Computed values

When a Zn atom (bonded to 4 O; 3.51 Å from the defect) at an O vacancy holding two H (charge 0; as two H on metals; the missing O was bonded to 2 In and 1 Ga; nearest metals Ga at 1.8 Å, In at 2.3 Å, Zn at 2.8 Å, In at 2.9 Å and Zn at 3.5 Å) in amorphous InGaZnO4 quenched at 270 K/ps is calculated with HSE06 on r²SCAN geometries (remark: such values missed their lab check; a learned potential made the glass; includes a lasting rearrangement of the glass), the ⁶⁷Zn quadrupole coupling constant (C_Q) is 38.5 MHz. When a Zn atom (bonded to 5 O at 2.01 to 2.18 Å) in non-crystalline In–Ga–Zn oxide with [In]:[Ga]:[Zn] = 1:1:2 (pristine structure from quench run 3) is calculated with HSE06 on r²SCAN geometries (remark: such values missed their lab check; a learned potential made the glass), the ⁶⁷Zn quadrupole coupling constant (C_Q) is 15.4 MHz. When a Zn atom (bonded to 4 O at 1.93 to 2.06 Å) (the higher in coupling of 2 such) in amorphous Ga-Zn oxide (Ga:Zn = 1:5) (defect-free, quenched sample 1) is calculated with LAK on r²SCAN geometries (remark: such values missed their lab check; a learned potential made the glass), the ⁶⁷Zn quadrupole coupling constant (C_Q) is 21.2 MHz. We ran LAK on r²SCAN geometries on a Zn atom (bonded to 5 O; to 4 O without the defect; 3.77 Å from the defect) at an O vacancy (charge 0; the missing O was bonded to 2 In and 2 Zn; nearest metals Zn at 1.6 Å, In at 1.7 Å, In at 2.4 Å, Zn at 2.4 Å and Zn at 3.7 Å) in amorphous In-Ga-Zn oxide (In:Ga:Zn = 2:1:3) (remark: such values missed their lab check; a learned potential made the glass) and found that its ⁶⁷Zn quadrupole coupling constant (C_Q) is -17.4 MHz.